Computed values

crystal, symmetry, system, theory, remark, result
amorphous In-Zn oxide (In:Zn = 1:2), -, "Zn atom (neighbours O at 2.06, 2.08, 2.10 and 2.12 Å; H at 1.72 Å; nearest metal Zn at 2.93 Å; 1.72 Å from the defect) at an O vacancy with one H 2.9 Å away (charge -1; as H on metal; the missing O was bonded to 4 Zn; the metals nearest to the vacant site are Zn at 1.5 Å, Zn at 1.6 Å, Zn at 1.8 Å, Zn at 2.3 Å and Zn at 3.2 Å)", LAK ΔSCF on r2SCAN geometries, "not checked against measurements; a learned potential made the glass; it may ionize in a larger cell; metals trap two of the electrons, and in HSE06 such forms are almost never as stable as charge +1; without the cell's charged background, about 0.2 eV higher per unit of positive charge", XPS chemical shift ΔEb of the Zn 2p level relative to its mean in the defect-free film -0.36 eV
amorphous SiO2 on an amorphous InGaZnO4 substrate (structural model 2), -, Zn atom (bonded to 3 O at 1.90 to 2.11 Å and 1 N at 1.96 Å; bonded to the added N; 1.3 Å into the amorphous InGaZnO4 from the interface) at an O vacancy with added N (charge +1; 2.2 Å into the amorphous InGaZnO4 from the interface) in a stack, HSE06 ΔSCF, atoms' shifts narrowly missed their lab check; one small model of the interface; includes a wider rearrangement of the stack; atoms move off their sites, Zn 2p XPS peak shift toward higher binding energy from the average position inside the amorphous InGaZnO4 before the defect is introduced 0.55 eV
amorphous gallium-zinc oxide (1:5 Ga:Zn), -, "Zn atom (neighbours O at 1.86, 1.98, 2.05 and 2.12 Å; nearest metal Ga at 2.50 Å; 2.67 Å from the defect) at an O vacancy (charge +2; the missing O was bonded to 1 Ga and 2 Zn; nearest metals Zn at 2.0 Å, Zn at 2.7 Å, Ga at 2.7 Å, Zn at 2.8 Å and Zn at 3.0 Å)", HSE06 ΔSCF on r2SCAN geometries, "not checked against measurements; a learned potential made the glass; includes a lasting rearrangement of the glass; without the cell's charged background, about 0.2 eV higher per unit of positive charge", XPS chemical shift ΔEb of the Zn 2p level relative to its mean in the defect-free film 0.53 eV
amorphous In-Ga-Zn-O (In:Ga:Zn = 1:3:6), -, "Zn atom (neighbours O at 1.91, 1.98, 2.01 and 2.04 Å; nearest metal Ga at 2.87 Å; 2.41 Å from the defect) at interstitial H (charge +1; as a hydroxyl; nearest metals Zn at 2.4 Å, Zn at 2.4 Å, Zn at 2.5 Å, In at 2.8 Å and Ga at 2.8 Å)", LAK ΔSCF on r2SCAN geometries, "not checked against measurements; a learned potential made the glass; includes a lasting rearrangement of the glass; without the cell's charged background, about 0.2 eV higher per unit of positive charge", XPS chemical shift ΔEb of the Zn 2p level relative to its mean in the defect-free film 0.10 eV
amorphous In-Ga-Zn-O (In:Ga:Zn = 2:1:2), -, "Zn atom (with a share of the trapped electrons; neighbours O at 2.10, 2.13, 2.15 and 2.27 Å; nearest metal Ga at 2.61 Å; 1.92 Å from the defect) at an O vacancy (charge 0; the missing O was bonded to 2 Ga and 1 Zn; nearest metals Ga at 1.3 Å, Zn at 1.9 Å, Ga at 2.7 Å, Zn at 2.8 Å and In at 3.4 Å)", HSE06 ΔSCF on r2SCAN geometries, not checked against measurements; a learned potential made the glass; includes a lasting rearrangement of the glass, XPS chemical shift ΔEb of the Zn 2p level relative to its mean in the defect-free film -0.19 eV
amorphous indium-zinc oxide (2:1 In:Zn), -, metal atom (of those within 4 Å) whose 1s level changes most at interstitial H (charge +1), HSE06 ΔSCF on r2SCAN geometries, "not checked against measurements; a learned potential made the glass; without the cell's charged background, about 0.2 eV higher per unit of positive charge; some sites aren't minima in HSE06; some sites include a lasting rearrangement of the glass", "Zn 2p binding energy minus its mean value in the defect-free film (averaged over 14 Zn sites) 0.38 eV; lowest shift in Zn 2p core-electron binding energy (ΔCEBE) among 14 zinc sites, measured from the zinc mean in the defect-free film -0.05 eV; Zn 2p core-level binding energy shift relative to the Zn average in the defect-free film (maximum over 14 sites where the atom is Zn) 0.78 eV; Zn 2p core-level shift (CLS) averaged over the 9 sites with 4 O as bonded neighbours and referenced to the mean Zn binding energy in the defect-free film 0.43 eV; Zn 2p core-level shift (CLS) averaged over the 4 sites with 5 O as bonded neighbours and referenced to the mean Zn binding energy in the defect-free film 0.17 eV"
amorphous indium-zinc oxide (5:1 In:Zn), -, "Zn atom (neighbours O at 1.89, 2.02, 2.03 and 2.05 Å; nearest metal In at 2.77 Å; 1.33 Å from the defect) at an O vacancy (charge +2; the missing O was bonded to 3 In and 1 Zn; nearest metals Zn at 1.3 Å, In at 2.3 Å, In at 2.4 Å, In at 2.9 Å and Zn at 3.2 Å)", LAK ΔSCF on r2SCAN geometries, "not checked against measurements; a learned potential made the glass; includes a lasting rearrangement of the glass; without the cell's charged background, about 0.2 eV higher per unit of positive charge", XPS chemical shift ΔEb of the Zn 2p level relative to its mean in the defect-free film 0.71 eV
amorphous InGaZnO4 quenched at 270 K/ps, -, "Zn atom (neighbours O at 2.00, 2.01 and 2.02 Å; H at 1.68 Å; nearest metal Zn at 3.05 Å; 1.68 Å from the defect) at two interstitial H from a split H2 (charge 0; as one H on metal and a hydroxyl; the metals nearest to either H are Zn at 1.7 Å, In at 2.1 Å, Zn at 2.5 Å, Zn at 2.5 Å and In at 2.7 Å)", r2SCAN ΔSCF, not checked against measurements; a learned potential made the glass, XPS chemical shift ΔEb of the Zn 2p level relative to its mean in the defect-free film 0.09 eV
amorphous In-Zn oxide (In:Zn = 1:5), -, "Zn atom (neighbours O at 1.86, 1.87 and 1.92 Å; nearest metal Zn at 2.75 Å; 2.21 Å from the defect) at an O vacancy (charge +2; the missing O was bonded to 4 Zn; nearest metals Zn at 2.2 Å, Zn at 2.2 Å, Zn at 2.3 Å, Zn at 2.6 Å and In at 2.9 Å)", r2SCAN ΔSCF, "not checked against measurements; a learned potential made the glass; without the cell's charged background, about 0.2 eV higher per unit of positive charge", XPS chemical shift ΔEb of the Zn 2p level relative to its mean in the defect-free film 0.68 eV
amorphous In-Ga-Zn-O (In:Ga:Zn = 5:1:6), -, "Zn atom (neighbours O at 1.91, 1.95 and 2.04 Å; H at 1.60 Å; nearest metal In at 2.86 Å; 1.6 Å from the defect) at an O vacancy holding one H (charge -1; as H on metal; the missing O was bonded to 3 In and 1 Zn; nearest metals Zn at 1.7 Å, In at 1.9 Å, In at 2.7 Å, Zn at 3.1 Å and In at 3.2 Å)", HSE06 ΔSCF on r2SCAN geometries, "not checked against measurements; a learned potential made the glass; metals trap two of the electrons, and in HSE06 such forms are almost never as stable as charge +1; without the cell's charged background, about 0.2 eV higher per unit of positive charge", XPS chemical shift ΔEb of the Zn 2p level relative to its mean in the defect-free film 0.44 eV
amorphous gallium-zinc oxide (2:1 Ga:Zn), -, "Zn atom (with a share of the trapped electrons; neighbours O at 2.02 and 2.14 Å; H at 1.75 Å; nearest metal Ga at 2.42 Å; 1.16 Å from the defect) at an O vacancy with one H 2.3 Å away (charge -1; as H on metal; the missing O was bonded to 2 Ga and 1 Zn; the metals nearest to the vacant site are Zn at 1.2 Å, Ga at 1.7 Å, Ga at 2.5 Å, Ga at 3.0 Å and Ga at 3.1 Å)", r2SCAN ΔSCF, "not checked against measurements; a learned potential made the glass; metals trap two of the electrons; without the cell's charged background, about 0.2 eV higher per unit of positive charge", XPS chemical shift ΔEb of the Zn 2p level relative to its mean in the defect-free film 0.31 eV
amorphous In-Ga-Zn-O (In:Ga:Zn = 1:4:1), -, "Zn atom (with a share of the trapped electrons; neighbours O at 1.95, 1.98 and 2.02 Å; nearest metal In at 2.63 Å; 2.2 Å from the defect) at an O vacancy holding one H (charge -1; as H on metal; the missing O was bonded to 1 In, 1 Ga and 1 Zn; nearest metals Ga at 1.7 Å, In at 2.0 Å, Zn at 2.2 Å, Ga at 3.2 Å and Ga at 3.7 Å)", HSE06 ΔSCF on r2SCAN geometries, "not checked against measurements; a learned potential made the glass; metals trap two of the electrons, and in HSE06 such forms are almost never as stable as charge +1; without the cell's charged background, about 0.2 eV higher per unit of positive charge", XPS chemical shift ΔEb of the Zn 2p level relative to its mean in the defect-free film -0.06 eV
zinc-blende ZnS, #216, "S vacancy defect, charge -2, atom: Zn with 1 Zn at 2.41 Å and 3 S at 2.44 to 2.72 Å, 1.9 Å from the defect", HSE06 ΔSCF on r2SCAN geometries, "such values missed their lab check, which had only other elements", ΔBE(Zn 2p) vs. defect-free bulk -1.45 eV
amorphous In-Ga-Zn-O (In:Ga:Zn = 1:1:2), -, "Zn atom (with a share of the trapped electrons; neighbours O at 1.96, 2.03 and 2.06 Å; nearest metal Zn at 2.50 Å; 1.63 Å from the defect) at an O vacancy (charge 0; the missing O was bonded to 1 In and 2 Zn; nearest metals Zn at 1.6 Å, Zn at 1.6 Å, In at 2.1 Å, Zn at 2.8 Å and In at 3.0 Å)", LAK ΔSCF on r2SCAN geometries, not checked against measurements; a learned potential made the glass, XPS chemical shift ΔEb of the Zn 2p level relative to its mean in the defect-free film -0.26 eV
wurtzite GaN, P63mc, "S on N's site next to Zn on Ga's site, charge 0, atom: Zn with 3 N at 1.97 Å and 1 S at 2.27 Å, part of the defect", PBEsol ΔSCF on r2SCAN geometries, "such values missed their lab check, which had only other elements", Zn 2p core-level binding energy shift relative to substitutional Zn on the Ga site in charge state -1 0.81 eV
amorphous InGaZn4O7 capped with amorphous Al2O3, -, Zn atom (bonded to 4 O at 1.89 to 2.21 Å; 2.1 Å from the defect's centre; 0.3 Å into the amorphous InGaZn4O7 from the interface) at an O vacancy (charge +2; 0.1 Å into the amorphous Al2O3 from the interface) in a stack, r2SCAN ΔSCF on HSE06 geometries, atoms' shifts narrowly missed their lab check; one small model of the interface; includes a wider rearrangement of the stack, Zn 2p XPS peak shift toward higher binding energy from the average position inside the amorphous InGaZn4O7 before the defect is introduced 1.55 eV
zinc monoselenide, -, "Pb at the Zn position, charge 0, atom: Zn with 4 Se at 2.43 to 2.46 Å, 4.1 Å from the defect", PBEsol ΔSCF on r2SCAN geometries, "such values missed their lab check, which had only other elements", ΔBE(Zn 2p) vs. defect-free bulk -0.01 eV
amorphous In-Ga-Zn oxide (In:Ga:Zn = 1:3:2), -, "Zn atom (neighbours O at 1.94, 1.95 and 2.05 Å; H at 1.76 Å; nearest metal Zn at 2.62 Å; 1.76 Å from the defect) at an O vacancy holding two H (charge +2; as one H on metal and a hydroxyl; the missing O was bonded to 1 Ga and 3 Zn; nearest metals Zn at 1.8 Å, Zn at 1.9 Å, Ga at 2.2 Å, Zn at 2.9 Å and Ga at 3.3 Å)", r2SCAN ΔSCF, "not checked against measurements; a learned potential made the glass; without the cell's charged background, about 0.2 eV higher per unit of positive charge", XPS chemical shift ΔEb of the Zn 2p level relative to its mean in the defect-free film 0.32 eV
amorphous In-Ga-Zn oxide (In:Ga:Zn = 1:2:1), -, nearest metal to an H on metal at an O vacancy holding one H (charge -1; with two electrons trapped on metals), r2SCAN ΔSCF, "not checked against measurements; a learned potential made the glass; without the cell's charged background, about 0.2 eV higher per unit of positive charge; some sites may ionize in a larger cell; some sites include a lasting rearrangement of the glass; most sites are probably less stable than at charge +1", "Zn 2p binding energy minus its mean value in the defect-free film (averaged over 9 Zn sites) 0.11 eV; lowest shift in Zn 2p core-electron binding energy (ΔCEBE) among 9 zinc sites, measured from the zinc mean in the defect-free film -0.44 eV; Zn 2p core-level binding energy shift relative to the Zn average in the defect-free film (maximum over 9 sites where the atom is Zn) 0.38 eV; Zn 2p core-level binding energy shift relative to the Zn average in the defect-free film, averaged over the 5 sites bonded to 3 O and 1 H 0.18 eV; Zn 2p core-level binding energy shift relative to the Zn average in the defect-free film, averaged over the 4 sites bonded to 4 O and 1 H 0.03 eV"
amorphous In-Ga-Zn-O (In:Ga:Zn = 2:1:1), -, metal atom (of those within 4 Å) whose 1s level changes most at an O vacancy (charge +2), LAK ΔSCF on r2SCAN geometries, "not checked against measurements; a learned potential made the glass; without the cell's charged background, about 0.2 eV higher per unit of positive charge; some sites aren't minima in HSE06; most sites include a lasting rearrangement of the glass", "Zn 2p binding energy minus its mean value in the defect-free film (averaged over 12 Zn sites) 0.34 eV; lowest shift in Zn 2p core-electron binding energy (ΔCEBE) among 12 zinc sites, measured from the zinc mean in the defect-free film -0.12 eV; Zn 2p core-level binding energy shift relative to the Zn average in the defect-free film (maximum over 12 sites where the atom is Zn) 1.01 eV; Zn 2p core-level shift (CLS) averaged over the 3 sites with 3 O as bonded neighbours and referenced to the mean Zn binding energy in the defect-free film 0.68 eV; Zn 2p core-level shift (CLS) averaged over the 8 sites with 4 O as bonded neighbours and referenced to the mean Zn binding energy in the defect-free film 0.23 eV"
amorphous gallium-zinc oxide (1:2 Ga:Zn), -, "Zn atom (neighbours O at 1.92, 1.99, 2.06 and 2.27 Å; nearest metal Ga at 2.84 Å; 2.79 Å from the defect) at interstitial H (charge +1; as a hydroxyl; nearest metals Zn at 2.3 Å, Zn at 2.5 Å, Ga at 2.6 Å, Zn at 2.8 Å and Ga at 2.9 Å)", r2SCAN ΔSCF, "not checked against measurements; a learned potential made the glass; includes a lasting rearrangement of the glass; without the cell's charged background, about 0.2 eV higher per unit of positive charge", XPS chemical shift ΔEb of the Zn 2p level relative to its mean in the defect-free film 0.46 eV
amorphous indium-zinc oxide (1:3 In:Zn), -, metal with a share of the trapped electrons at an O vacancy (charge 0), HSE06 ΔSCF on r2SCAN geometries, not checked against measurements; a learned potential made the glass; some sites may ionize in a larger cell; some sites aren't minima in HSE06; some sites include a lasting rearrangement of the glass, "Zn 2p binding energy minus its mean value in the defect-free film (averaged over 16 Zn sites) 0.05 eV; lowest shift in Zn 2p core-electron binding energy (ΔCEBE) among 16 zinc sites, measured from the zinc mean in the defect-free film -0.32 eV; Zn 2p core-level binding energy shift relative to the Zn average in the defect-free film (maximum over 16 sites where the atom is Zn) 0.54 eV; site-to-site variation (1σ) in the Zn 2p core-level shift across the 16 sites where the atom in question is Zn 0.25 eV"
amorphous In-Ga-Zn-O (In:Ga:Zn = 2:1:3), -, "Zn atom (with a share of the trapped electrons; neighbours O at 2.00, 2.02 and 2.03 Å; nearest metal In at 2.58 Å; 2.36 Å from the defect) at interstitial H (charge -1; as a hydroxyl; nearest metals Zn at 2.4 Å, Ga at 2.4 Å, Zn at 2.4 Å, Zn at 2.7 Å and Ga at 3.1 Å)", LAK ΔSCF on r2SCAN geometries, "not checked against measurements; a learned potential made the glass; it may ionize in a larger cell; metals trap two of the electrons, and in HSE06 such forms are almost never as stable as charge +1; without the cell's charged background, about 0.2 eV higher per unit of positive charge", XPS chemical shift ΔEb of the Zn 2p level relative to its mean in the defect-free film -0.35 eV
amorphous gallium-zinc oxide (1:1 Ga:Zn), -, "Zn atom (with a share of the trapped electrons; neighbours O at 1.99, 2.02 and 2.02 Å; nearest metal Ga at 2.62 Å; 1.97 Å from the defect) at an O vacancy with one H 2.2 Å away (charge -1; as H on metal; the missing O was bonded to 1 Ga and 3 Zn; the metals nearest to the vacant site are Ga at 1.5 Å, Zn at 1.7 Å, Zn at 1.8 Å, Zn at 2.0 Å and Ga at 3.3 Å)", HSE06 ΔSCF on r2SCAN geometries, "not checked against measurements; a learned potential made the glass; metals trap two of the electrons; without the cell's charged background, about 0.2 eV higher per unit of positive charge", XPS chemical shift ΔEb of the Zn 2p level relative to its mean in the defect-free film 0.29 eV